1. a-In-Zn-O (cation ratio In:Zn = 5:1), O atom (of a hydroxyl; neighbours In at 2.27 Å (which has 5 O), In at 2.39 Å (6 O), In at 2.43 Å (6 O); H at 0.976 Å; 0.98 Å from the defect) at interstitial H (charge +1; as a hydroxyl; nearest metals In at 2.4 Å, In at 2.5 Å, In at 2.6 Å, In at 2.8 Å and In at 3.3 Å): LAK with a full core hole on r²SCAN geometries (remark: such values missed their lab check; a learned potential made the glass) O K-edge absorption onset shift relative to the same atom without the defect 2.01 eV, O K-edge XAS spectral centroid relative to that of the same atom in the absence of the defect 0.56 eV
2. low-density a-InGaZnO4 (ρ = 4.75 g/cm³), H atom (neighbours Ga at 1.60 Å (which has 3 O), In at 2.33 Å (4 O); nearest O at 2.74 and 2.78 Å) at an O vacancy holding one H (charge 0; as H on metal; the missing O was bonded to 2 In and 1 Ga; nearest metals Ga at 1.8 Å, In at 2.3 Å, Zn at 2.9 Å, In at 3.0 Å and Ga at 3.1 Å): r²SCAN (remark: not checked against measurements; a learned potential made the glass; this form is never the stable one in HSE06) ¹H a_iso 8.4 MHz, ¹H HFCC (smallest-magnitude principal component) 6.4 MHz, ¹H hyperfine coupling tensor principal component (intermediate in magnitude) 6.8 MHz, ¹H HFCC (largest-magnitude principal component) 11.9 MHz
3. a-Ga-Zn-O (cation ratio Ga:Zn = 1:5), O atom (bonded to 4 Zn; 3.04 Å from the defect) at interstitial H (charge -1; as a hydroxyl; nearest metals Zn at 2.4 Å, Zn at 2.4 Å, Zn at 2.5 Å, Ga at 2.6 Å and Zn at 2.8 Å): r²SCAN (remark: not checked against measurements; a learned potential made the glass; metals trap two of the electrons, and in HSE06 such forms are almost never as stable as charge +1; without the cell's charged background, about 0.2 eV higher per unit of positive charge; with the core hole its sign may differ) initial-state O 1s binding energy relative to the average for oxygen in the defect-free film -0.03 eV, initial-state oxygen 1s core-electron binding energy minus that of the same atom without the defect -0.01 eV
4. acid hydrolysis of the Si-C bond of SiF3-CH2F by H3O⁺ in water (cluster model of an as-deposited or plasma-treated low-k film), 3 further explicit waters, etchant at 1 mol/L, associative path: B3LYP-D4/C-PCM (remark: this method missed its lab check; probably too high, as the hydronium must stay beside the bond) Gibbs free energy at 25 °C of the upper point relative to the lower point (points taken from the ωB97M-V barrier) 177.3 kJ mol⁻¹